Computed values

Task: estimate the r²SCAN result for NiZn3 in #194.
Answer: colour CIELAB (L*) 70, colour CIELAB (a*) 19, colour CIELAB (b*) -11 and colour CIELAB (C*) 22

Q: What does r²SCAN give for Sc5Ir2Au2 in Cmce?
A: The colour CIELAB (L*) is 77, the colour CIELAB (a*) is 4, the colour CIELAB (b*) is 3 and the colour CIELAB (C*) is 5.

Task: estimate the r²SCAN result for Pd3AuIn in #63.
Answer: colour CIELAB (L*) 80, colour CIELAB (a*) 1, colour CIELAB (b*) 5 and colour CIELAB (C*) 5

Task: estimate the r2SCAN+rVV10 result for rock salt yttrium monotelluride.
Answer: colour CIELAB (L*) 60, colour CIELAB (a*) 17, colour CIELAB (b*) 40 and colour CIELAB (C*) 43

Q: What does r²SCAN give for LaPd2Sn in P63/mmc?
A: The colour CIELAB (L*) is 65, the colour CIELAB (a*) is 5, the colour CIELAB (b*) is -2 and the colour CIELAB (C*) is 6.

Q: What does r²SCAN give for Mo3CoB3 in #63?
A: The colour CIELAB (L*) is 81, the colour CIELAB (a*) is 0.00, the colour CIELAB (b*) is 7 and the colour CIELAB (C*) is 7.

Task: estimate the r²SCAN result for La3ScNi8 in R3m.
Answer: colour CIELAB (L*) 80, colour CIELAB (a*) 0.00, colour CIELAB (b*) 1 and colour CIELAB (C*) 1

Task: estimate the r²SCAN result for Sc7Pd2Se2 in #44.
Answer: colour CIELAB (L*) 71, colour CIELAB (a*) 4, colour CIELAB (b*) 10 and colour CIELAB (C*) 11

Task: estimate the r²SCAN result for BaYPt10 in Pmmm.
Answer: colour CIELAB (L*) 84, colour CIELAB (a*) -1, colour CIELAB (b*) 4 and colour CIELAB (C*) 4

Task: estimate the r²SCAN result for LaPtZn2Al in Imm2.
Answer: colour CIELAB (L*) 80, colour CIELAB (a*) 2, colour CIELAB (b*) 4 and colour CIELAB (C*) 5

Task: estimate the r²SCAN result for HfZrSi2 in #38.
Answer: colour CIELAB (L*) 74, colour CIELAB (a*) 2, colour CIELAB (b*) 2 and colour CIELAB (C*) 3

Q: What does r²SCAN give for Ta3Sb in #223?
A: The colour CIELAB (L*) is 78, the colour CIELAB (a*) is 2, the colour CIELAB (b*) is -3 and the colour CIELAB (C*) is 4.